At the r²SCAN level, wurtzite-stannite copper zinc germanium sulfide in Pmn2_1 shows an electrons per atom (filled shells, Ge 4p) of 2.2, an electrons per atom (filled shells, S 3p) of 4.8 and a band centre from the valence band top (filled shells, S 3p) of -4.33 eV.
At the r²SCAN level, MgAl11 in P6/mmm shows a mean Bader charge (Mg) of 1.51 e and a mean Bader charge (Al) of -0.14 e.
According to HSE, triclinic C12H12Na2O14Rb2 in P-1 has a calculated band gap of 6.48 eV.
According to HSE, triclinic C4H14N2O7S2Zn in P-1 has a calculated band gap of 6.25 eV.
At the r²SCAN level, monoclinic MgAu3In in Cm shows a permittivity at 633 nm (ε1) of -23 and a permittivity at 633 nm (ε2) of 24.
According to r²SCAN+U, cubic LaCu3Ti4O12 in Im-3 has a field gradient Vzz (La) of 0.00 ×10²¹ V/m², a field gradient Vzz (Cu) of -5.51 ×10²¹ V/m², a field gradient's asymmetry (Cu) of 0.25, a quadrupole coupling size (Cu) of 29.3 MHz, a highest NQR line (Cu) of 14.8 MHz and a field gradient Vzz (Ti) of -0.81 ×10²¹ V/m².
At the r²SCAN with spin–orbit coupling level, monoclinic SrCuMnS3 in P2_1/m shows a magnetic anisotropy constant of 0.31 MJ/m³, a magnetic anisotropy energy of 0.22 meV per magnetic atom, a magnetic anisotropy field of 1.9 T, a magnetic hardness parameter of 1.54, a bound on the energy product of 33 kJ/m³ and a spin magnetisation of 0.41 T.
According to HSE, monoclinic FeIBr5 in C2/c has a calculated band gap of 0.00 eV.
At the r²SCAN level, hexagonal TbRe2 in P6_3/mmc shows an interband ε2 (0.5 eV) of 76, an interband ε2 (0.75 eV) of 77, an interband ε2 (1 eV) of 53, an interband ε2 (1.25 eV) of 50, an interband ε2 (1.5 eV) of 39 and an interband ε2 (2 eV) of 27.
At the r²SCAN level, monoclinic La2RhGa2 in C2/m shows a field gradient Vzz (Rh) of -15.6 ×10²¹ V/m² and a field gradient's asymmetry (Rh) of 0.46.
At the r²SCAN level, CaNiSn3 in Cmmm shows a mean Bader charge (Ca) of 1.40 e, a mean Bader charge (Ni) of -0.62 e and a mean Bader charge (Sn) of -0.26 e.
At the r²SCAN level, tetragonal Zr2Ti5NbCo2 in P4/mbm shows a reflectance (450 nm) of 55 %, a reflectance (550 nm) of 58 %, a reflectance (633 nm) of 61 % and a reflectance (650 nm) of 61 %.
According to r²SCAN+rVV10, rock-salt YTe in Fm-3m has a mean Bader charge (Y) of 1.62 e and a mean Bader charge (Te) of -1.62 e.
At the r²SCAN level, monoclinic Y3RhGe3 in C2/m shows a bulk modulus of 95 GPa.
At the r²SCAN level, Ba2ScNpO6 in C2/m shows a sizes of spin moments (with spin-orbit coupling, Np) of 1.67 μB and a net spin moment (with spin-orbit coupling) of 1.88 μB per formula unit.
At the r²SCAN level, tetragonal GdNpRu2 in P4/mmm shows a permittivity at 633 nm (ε1) of -3.4 and a permittivity at 633 nm (ε2) of 25.
According to r²SCAN, orthorhombic NiZr6N4 in Cmcm has an interband ε2 (0.5 eV) of 80, an interband ε2 (0.75 eV) of 46, an interband ε2 (1 eV) of 38, an interband ε2 (1.25 eV) of 30, an interband ε2 (1.5 eV) of 25 and an interband ε2 (2 eV) of 17.
According to r²SCAN, orthorhombic EuScO3 in Pnma has a mean electron effective mass of 12.00 m_e.
At the r²SCAN+rVV10 level, KLiSbBr6 in P312 shows a calculated band gap of 0.23 eV.
At the r²SCAN level, trigonal Mg6Ir2Pd in P-3m1 shows a field gradient Vzz (Pd) of 1.57 ×10²¹ V/m², a field gradient's asymmetry (Pd) of 0.00, a quadrupole coupling size (Pd) of 25.0 MHz and a highest NQR line (Pd) of 7.51 MHz.
At the HSE level, Ba4SrO5 in I4/m shows a calculated band gap of 3.49 eV.
At the r²SCAN level, trigonal Ti8In2C3N3 in P-3m1 shows a resistivity times mean free path along worst axis of 59.3 ×10⁻¹⁶ Ω m².
According to r²SCAN, tetragonal Ru2IrGa4 in I4/mmm has a mean Bader basin volume (Ru) of 17.6 Å³, a mean Bader basin volume (Ir) of 19.6 Å³ and a mean Bader basin volume (Ga) of 12.5 Å³.
According to r²SCAN, CuAl2CrTi2S8 in Cm has a band centre from the Fermi level (filled shells, Ti 3d) of -3.04 eV, an electrons per atom (filled shells, S 3p) of 4.7 and a band centre from the Fermi level (filled shells, S 3p) of -4.35 eV.